Calculated properties

Crystal & Space group & System & Theory & Result \\
\hline
LuHfGe₄ & No. 6 & - & rev-vdW-DF2 & density of states within about 0.2 eV of the Fermi level 0.284 states/eV per atom \\
MgCd₅ & No. 189 & - & LDA & density of states within about 0.2 eV of the Fermi level 0.244 states/eV per atom \\
Mn₂CoGa & No. 216 & (111) in-plane biaxial strain of +1.6% & MS-PBEl & density of states within about 0.2 eV of the Fermi level 0.266 states/eV per atom; mean Fermi velocity 6.321 10⁵ m/s; spin polarisation near the Fermi level 83.76 %; largest spin moment on one atom 3.595 μB; energy relative to the unstrained cell 6.103 meV/atom; mean in-plane stress, positive in tension 5.265 GPa \\
Lu₂SbTe & No. 160 & using the Y₂SbTe cell parameters & HSE & density of states within about 0.2 eV of the Fermi level 0.509 states/eV per atom; mean Fermi velocity 4.066 10⁵ m/s \\
NbTi₂InB & No. 123 & - & HISS & density of states within about 0.2 eV of the Fermi level 0.506 states/eV per atom \\
V2GaC & R3m & on the lattice of Ta2GaC & r2SCAN+SOC & density of states within about 0.2 eV of the Fermi level 0.692 states/eV per atom; mean Fermi velocity 2.537 10⁵ m/s \\
MgAgTe₂ & No. 38 & - & WC & density of states within about 0.2 eV of the Fermi level 0.409 states/eV per atom; mean Fermi velocity 4.772 10⁵ m/s \\
Pt₂AgIn & No. 123 & - & optB86b-vdW & density of states within about 0.2 eV of the Fermi level 0.248 states/eV per atom; mean Fermi velocity 5.764 10⁵ m/s \\
Hf₃NbC₄ & No. 47 & - & GGA-PBEsol & density of states within about 0.2 eV of the Fermi level 0.221 states/eV per atom; shear modulus (Hill average) 203.9 GPa; Young's modulus (Hill average) 489.6 GPa; Poisson's ratio (Hill average) 0.201; longitudinal speed of sound in a polycrystal 6.785 km/s; transverse speed of sound in a polycrystal 4.151 km/s \\
LuCo₂Ge₂ & No. 139 & -1.5% uniaxial strain parallel to [001] & HISS & density of states within about 0.2 eV of the Fermi level 0.188 states/eV per atom; energy relative to the unstrained cell 2.437 meV/atom; uniaxial stress, positive in tension -3.558 GPa \\
ZrRhPdAl & No. 216 & - & HSE & density of states within about 0.2 eV of the Fermi level 0.530 states/eV per atom; mean Fermi velocity 5.187 10⁵ m/s \\
RuPdNi2Si2 & P4mm & - & r²SCAN & density of states within about 0.2 eV of the Fermi level 0.483 states/eV per atom; Drude plasma energy (mean over directions) 2.308 eV; Drude plasma energy (in the basal plane) 2.078 eV; Drude plasma energy (along c) 2.711 eV; resistivity times mean free path, ρλ (mean over directions) 28.07 10⁻¹⁶ Ω m²; resistivity times mean free path, ρλ (in the basal plane) 33.31 10⁻¹⁶ Ω m² \\